Compound	Symmetry	Case	Method	Remark	Result
clean, distorted cubic TaN(100) surface	-	surface N atom (bonded to 5 Ta, and to W of the adsorbate; 0.5 Å below the adsorbate-free surface's top heavy atom) beside reacted W(NtBu)2(NMe2)2 (split into C10H24N3W (on N and Ta) and C2H6N (on Ta)), coverage = 0.65/nm2	r2SCAN on r2SCAN+rVV10 geometries	the thin slab distorts; the surface is metastable, as it has a lower form; other products may be lower	ground-state QTAIM charge of N -1.77 e; Bader charge of N with the core hole (hole charge included) -1.47 e
amorphous ZrO2 sandwiched between TiN(001) electrodes with 5.2 additional O atoms/nm²	-	N atom (bonded to 6 Ti at 2.12 to 2.27 Å; 2.9 Å from the defect's centre; 2.2 Å into the electrode from the electrode's outer plane) at O on N's site (in the electrode's outer plane) in a stack	DFT (r2SCAN)	one small model of the interface	ground-state QTAIM charge of N -1.79 e
surface-hydroxylated m-HfO2(001) (7.6 OH_br/nm²)	-	N atom (in C11H24N3Zr; bonded to H, 2 C and Zr; donating an H bond to O) of reacted ZrCp(NMe2)3 (turned into C11H24N3Zr (with H from the slab, on Hf and O)), coverage = 0.95/nm2	r2SCAN on r2SCAN+rVV10 geometries	other products may be lower	ground-state QTAIM charge of N -1.21 e; Bader charge of N with the core hole (hole charge included) -1.19 e; gain in QTAIM electron population of the adsorbate due to the core hole (exaggerates the charge transfer) 0.15
wurtzite GaN	P63mc	Li on Ga's site next to Sn on Ga's site, charge -1	DFT (r2SCAN)	-	q_Bader(N) for one atom 1.3 Å from the defect center -1.61 e; q_Bader(N) for one atom 2.1 Å from the defect center -1.65 e; N Bader charge (mean of 2 atoms, 2.6 Å from defect centre) -1.61 e; N Bader charge (mean of 2 atoms, 3.1 Å from defect centre) -1.65 e; Ga Bader charge (mean of 2 atoms, 3.5 Å from defect centre) 1.61 e; q_Bader(N) for one atom 3.5 Å from the defect center -1.61 e
clean TiN(100) surface	-	surface N atom (bonded to 5 Ti, and to B of the adsorbate; 0.1 Å below the adsorbate-free surface's top heavy atom) beside the adsorbed product of the step BH3 → BH2* + H*, coverage = 0.86/nm2	r2SCAN on r2SCAN+rVV10 geometries	the product may have lower forms	ground-state QTAIM charge of N -2.11 e; Bader charge of N with the core hole (hole charge included) -1.71 e
Si0.5Ge0.5(100), with OH on each dimer's Si and H on its Ge, on alternate sides of the row	-	N atom (bonded to 2 C and Hf; one of 3 alike) of intact adsorbed Hf(NMe2)4, coverage 0.82 per nm²	r2SCAN on r2SCAN+rVV10 geometries	one random arrangement of the alloy; at best metastable, as a reacted form is lower	ground-state QTAIM charge of N -1.29 e; Bader charge of N with the core hole (hole charge included) -1.20 e; gain in QTAIM electron population of the adsorbate due to the core hole (exaggerates the charge transfer) 0.12; spread of initial-state N 1s binding-energy shifts over like sites (maximum minus minimum) 0.32 eV
wurtzite aluminium nitride	P63mc	Ca_{Al}-H_{i} associate, charge 0, atom: N with 3 Al at 1.83 to 1.84 Å and 1 Ca at 2.19 Å, 2.2 Å from the defect	DFT (r2SCAN)	-	N Bader charge q (ground state) -2.30 e; change in N Bader charge relative to the perfect crystal 0.10 e
beta-trisilicon tetranitride	-	Ge_{Si}-Ge_{Si} associate, charge -2, atom: N with 1 Si at 1.68 Å and 2 Ge at 1.78 to 1.97 Å, 1.8 Å from the defect	DFT (r2SCAN)	-	N Bader charge q (ground state) -1.87 e; change in N Bader charge relative to the perfect crystal 0.46 e
bare wurtzite ZnO(10-10)	-	N atom (in C6H14N; bonded to 2 C, and to 2 Zn of the surface) of the adsorbed product of the step SiH3* → SiH2* + H* (earlier: SiH3(NiPr2) dissociates at its bond to NiPr2), coverage 0.75 per nm²	r2SCAN on r2SCAN+rVV10 geometries	the product may have lower forms	ground-state QTAIM charge of N -1.16 e; Bader charge of N with the core hole (hole charge included) -1.16 e; gain in QTAIM electron population of the adsorbate due to the core hole (exaggerates the charge transfer) 0.38
Mo3Si	Pm-3n	interstitial N, most stable site, N next to 1 Si and 2 Mo	DFT (r2SCAN)	-	Bader charge on N -1.78 e; QTAIM atomic basin volume of N 9.4 Å3
a-Al2O3 functionalized with OH at 7.2 groups/nm²	-	N atom (bonded to 2 C and Hf; one of 3 alike) of intact adsorbed Hf(NEtMe)4, coverage = 0.45/nm2	r2SCAN on r2SCAN+rVV10 geometries	one small patch, and a learned potential made the glass; the surface is metastable, as it has a lower form; at best metastable, as a reacted form is lower	ground-state QTAIM charge of N -1.28 e; Bader charge of N with the core hole (hole charge included) -1.20 e; gain in QTAIM electron population of the adsorbate due to the core hole (exaggerates the charge transfer) 0.09; spread of initial-state N 1s binding-energy shifts over like sites (maximum minus minimum) 0.33 eV
adsorbate-free W (110) facet	-	N atom (in C6H14N; bonded to 2 C, and to 2 W of the surface) of the adsorbed product of the step SiH3(NiPr2) → SiH3* + NiPr2*, coverage = 0.88/nm2	r2SCAN on r2SCAN+rVV10 geometries	the product may have lower forms	ground-state QTAIM charge of N -1.19 e; Bader charge of N with the core hole (hole charge included) -1.17 e; gain in QTAIM electron population of the adsorbate due to the core hole (exaggerates the charge transfer) 0.58
Ta2C (ditantalum carbide)	P-3m1	nitrogen trapped by the carbon vacancy, nitrogen with 6 Ta in its first coordination shell	DFT (r2SCAN)	-	Bader charge on N -1.79 e; QTAIM atomic basin volume of N 10.2 Å3
α-cristobalite-type SiO2(101) with a surface NH2 concentration of 4.9 × 10¹⁸ m⁻²	-	surface N atom (bonded to H and Si, and to Sn of the adsorbate; donating an H bond to N; level with the adsorbate-free surface's top heavy atom) beside the adsorbed product of the step N-H* + Sn(NMe2)4 → N-Sn(NMe2)3* + HNMe2, coverage = 0.61/nm2	r2SCAN on r2SCAN+rVV10 geometries	one of several forms of this termination; the surface is metastable, as it has a lower form; the product may have lower forms	ground-state QTAIM charge of N -1.76 e; Bader charge of N with the core hole (hole charge included) -1.46 e
clean GaAs(110) surface	-	N atom (bonded to 2 C and Hf; one of 2 alike) of intact adsorbed HfCp(NMe2)3, coverage = 0.74/nm2	r2SCAN on r2SCAN+rVV10 geometries	-	ground-state QTAIM charge of N -1.28 e; Bader charge of N with the core hole (hole charge included) -1.20 e; gain in QTAIM electron population of the adsorbate due to the core hole (exaggerates the charge transfer) 0.18; spread of initial-state N 1s binding-energy shifts over like sites (maximum minus minimum) 0.17 eV
orthorhombic Hf0.5Zr0.5O2 between TiN(111) electrodes with 5.6 more O per nm²	-	added N atom (bonded to 3 Ti at 2.00 to 2.29 Å and 2 Zr at 2.16 to 2.39 Å; 1.4 Å outside the electrode's outer plane that the polarization points away from) at interstitial N (1.4 Å outside the electrode's outer plane that the polarization points away from) in a stack	DFT (r2SCAN)	one small model of the interface; the oxide has a head-to-head domain wall; includes a wider rearrangement of the stack; atoms move off their sites	ground-state QTAIM charge of N -1.74 e
4H-SiC	P63mc	S on C's site next to interstitial N, 4H polytype, charge +1, on the C site with 4 Si at 1.88 to 1.90 Å, atom: N with 1 C at 1.43 Å and 2 Si at 1.64 to 1.90 Å, part of the defect	DFT (r2SCAN)	-	N Bader charge q (ground state) -1.86 e